Calculated properties

According to r²SCAN+rVV10, a C atom (in C5H13O2Si; bonded to 3 H and O; one of 2 alike) of the adsorbed product of the step O-H* + Si(nPr)(OMe)3 → O-Si(nPr)(OMe)2* + MeOH on α-cristobalite SiO2(101) with 4.9 single silanols per nm² (coverage 0.61 per nm²) (remark: the product may have lower forms) has a C-H bond distance of 1.09 Å, a C-O bond distance of 1.43 Å and a height h above the top non-H atom of the adsorbate-free slab of 1.7 Å.